Ga₂Al₃BN₆ in #146, substitutional Hg on the Ga site (Hg(Ga)) (site 2 of 2), substituted fraction x = 1/8 by r2SCAN => net magnetic moment of the simulation cell (spin only) 1 Bohr magnetons, maximum local spin moment 0.142 Bohr magnetons
Ag2HgSnS2Se2 in Fmm2, As substituting for S, 25% As by r2SCAN (remark: doubtful) => net magnetic moment of the simulation cell (spin only) 0.027 Bohr magnetons, maximum local spin moment 0.008 Bohr magnetons
LaScB2O6 in R-3, Sr substituting for La, 1 in 4 by PBEsol (remark: doubtful: the moment doesn't fit the electron count, so bands are partly filled on this k-mesh) => net magnetic moment of the simulation cell (spin only) 0.797 Bohr magnetons, maximum local spin moment 0.043 Bohr magnetons
Sr₃CaHf₄O₁₂ in #6, substitutional Lu on the Hf site (Lu(Hf)) (site 2 of 2), substituted fraction x = 1/8 by PBEsol (remark: doubtful: the moment doesn't fit the electron count, so bands are partly filled on this k-mesh) => net magnetic moment of the simulation cell (spin only) 0.738 Bohr magnetons, maximum local spin moment 0.098 Bohr magnetons